Calculated properties

optB88-vdW predicts that WMoSe2Te2 (P3m1, No. 156) ((0001) biaxial strain, ε = -2%) has a volume per atom of 24 Å^3/atom.
DFT (PBEsol) gives MoNiSi (F-43m, No. 216) (with the lattice vectors of TaNiSi) a N(E) within ~0.2 eV of EF of 0.962 states/eV per atom, a mean magnitude of the group velocity on the Fermi surface of 1.883 10⁵ m/s, a spin polarisation near the Fermi level of 24.54 % and a largest local spin magnetic moment μ_spin of 0.917 μ_B.
PBE+D3(BJ) predicts that ordered GaAs0.75P0.25 (P-43m, No. 215) (with the lattice vectors of In4As3P) (remark: doubtful; without LO-TO splitting) has an ω_max(Γ) of 241 cm⁻¹.
MACE-MPA-0 (machine-learned potential) predicts that GaAlAsSb (Pmm2, No. 25) has a G_Hill of 28.20 GPa and an isotropic Young's modulus in the Voigt–Reuss–Hill (VRH) scheme of 72.41 GPa.